DFT results

the clean m-HfO2(-111) surface with an adsorbed Ti_4 cluster (most stable configuration found, no reaction with the surface) was studied in DFT-PBEsol (remark: the same calculation in r2SCAN+rVV10 missed its lab check; rests on an intact structure that is metastable against reacting with the surface), where its binding energy per atom relative to isolated adatoms (positive = bound) equals 1.27 eV, its dissociation energy for loss of one atom as an isolated adatom equals 1.62 eV and its energy required to break up into separate 2- and 2-atom clusters on the surface equals 2.61 eV.

a cluster of 4 Zn atoms on the clean β-Si3N4(0001) surface (most stable configuration found, no reaction with the surface) was studied in HSE06+D3(BJ)//r2SCAN+rVV10 (remark: the same calculation in r2SCAN+rVV10 missed its lab check; the intact adatom is only metastable; the surface is metastable, as it has a lower form), where its binding energy per atom relative to isolated adatoms (positive = bound) equals 0.19 eV.

Within r2SCAN+rVV10, Ti_3 supported on non-terminated Si(100) with a p(2×2) buckled-dimer structure (most stable configuration found, no reaction with the surface) (remark: this method missed its lab check; may include a change of the surface itself; an atom lies within the surface; the intact adatom is only metastable; rests on an intact structure that is metastable against reacting with the surface; the flat form isn't level) is found to have a binding energy per atom relative to isolated adatoms (positive = bound) of -0.31 eV and a dissociation energy for loss of one atom as an isolated adatom of -0.10 eV.

a supported Cu cluster of 6 atoms on α-SiO2(101) (cristobalite) with 4.9 single SiOH/nm² (most stable configuration found, no reaction with the surface) was studied in DFT-PBEsol (remark: the same calculation in r2SCAN+rVV10 missed its lab check; the intact adatom is only metastable; a cluster changed between flat and heaped in this method; the flat form isn't level), where its binding energy per atom relative to isolated adatoms (positive = bound) equals 1.76 eV.